arsenopyrite-type rhodium diphosphide (P2₁/c), hole transport
functional: HSE06 + spin-orbit coupling
maximum S²σ/τ at 300 K: 17 ×10¹⁰ W/(m K² s)
maximum S²σ/τ at 600 K: 52 ×10¹⁰ W/(m K² s)
maximum S²σ/τ at 900 K: 88 ×10¹⁰ W/(m K² s)

strontium nitride fluoride (Sr₂NF) (Fd-3m), conduction electrons
functional: HSE06 + spin-orbit coupling
maximum power factor per unit relaxation time (PF/τ) for Seebeck magnitudes ≥ 100 μV/K at 600 K: 6.8 ×10¹⁰ W/(m K² s)
maximum power factor per unit relaxation time (PF/τ) for Seebeck magnitudes ≥ 100 μV/K at 900 K: 16 ×10¹⁰ W/(m K² s)

wadeite-type potassium tetrasilicate, hole transport
functional: HSE06 + spin-orbit coupling
maximum S²σ/τ at 300 K: 14 ×10¹⁰ W/(m K² s)
maximum S²σ/τ at 600 K: 26 ×10¹⁰ W/(m K² s)
maximum S²σ/τ at 900 K: 30 ×10¹⁰ W/(m K² s)

terlinguaite (Hg₂OCl), conduction electrons
functional: HSE06 + spin-orbit coupling
maximum S²σ/τ at 300 K: 20 ×10¹⁰ W/(m K² s)
maximum S²σ/τ at 600 K: 37 ×10¹⁰ W/(m K² s)
maximum S²σ/τ at 900 K: 48 ×10¹⁰ W/(m K² s)

Cd₂SnGeAs₄ (I-4), conduction electrons
functional: HSE06 + spin-orbit coupling
maximum S²σ/τ at 300 K: 0.68 ×10¹⁰ W/(m K² s)
maximum S²σ/τ at 600 K: 1.9 ×10¹⁰ W/(m K² s)
maximum S²σ/τ at 900 K: 3.6 ×10¹⁰ W/(m K² s)

Sr₂SiSe₂S₂ (P2₁/m), conduction electrons
functional: r²SCAN + spin-orbit coupling
maximum power factor per unit relaxation time (PF/τ) for Seebeck magnitudes ≥ 100 μV/K at 300 K: 5.7 ×10¹⁰ W/(m K² s)
maximum power factor per unit relaxation time (PF/τ) for Seebeck magnitudes ≥ 100 μV/K at 600 K: 20 ×10¹⁰ W/(m K² s)

MgSc₂HfS₆ (R3), hole transport
functional: HSE06 + spin-orbit coupling
maximum power factor per unit relaxation time (PF/τ) for Seebeck magnitudes ≥ 100 μV/K at 300 K: 5.5 ×10¹⁰ W/(m K² s)

YAuO₃ (Pbcm), conduction electrons
functional: HSE06 + spin-orbit coupling
maximum S²σ/τ at 300 K: 21 ×10¹⁰ W/(m K² s)
maximum S²σ/τ at 600 K: 34 ×10¹⁰ W/(m K² s)
maximum S²σ/τ at 900 K: 43 ×10¹⁰ W/(m K² s)